| compound | case | method | remark | Bader atomic charge q(N) in the electronic ground state [e] | Bader charge on N in the core-hole state, including the charge of the hole [e] |
|---|---|---|---|---|---|
| β-Si3N4(0001) with 6.0 OH and 6.0 NH per nm² | surface N atom (bonded to 2 H and 2 Si; donating an H bond to Cl, donating 2 H bonds to O; 1.3 Å below the adsorbate-free surface's top heavy atom) beside intact adsorbed TaCl5, coverage 0.67 per nm² | r²SCAN on r²SCAN+rVV10 geometries | the surface is metastable, as it has a lower form; a bond of the surface opens | -1.82 | -1.54 |